DFT results

Mn at the Σ19 (331)[1-10] symmetric tilt grain boundary in fcc Cu, 0.9 solute atoms per nm² by r²SCAN (remark: this method missed its lab check) → segregation energy at the most favorable segregation site, referenced to the lowest-energy bulk Cu site (negative means segregation is favorable) -0.22 eV